Computed values

| Formula | System | Method | Remark | Result |
|---|---|---|---|---|
| Ga dangling bond back-bonded to three N atoms near the interface of SiO2 on the polar faces of GaN | 0.7 Å into the GaN from interface 1, the Ga face, (0001), of GaN against SiO2, total charge 0, reaction: Ga• + H2O → Ga-OH + H | r²SCAN | one path at one site in one model; the released atom ends up bonded, not free; may include a change elsewhere in the stack; not checked against measurements | forward barrier 1.56 eV |
| the fcc Ir(111) / 6 atomic planes of Ta-terminated anti-CdI2-type Ta2N(0001) / fcc Ir(111) junction | listed from the bottom up, matched at 9:7:9 surface cells, strained by up to 0.2%, each crystal's close-packed rows turned from the last one's by 19° then 19°, the two leads aligned | GGA-PBEsol | the same calculation in r2SCAN missed its lab check; an idealized interface | work of adhesion (between the Ta2N and the upper Ir) 6.07 J/m² |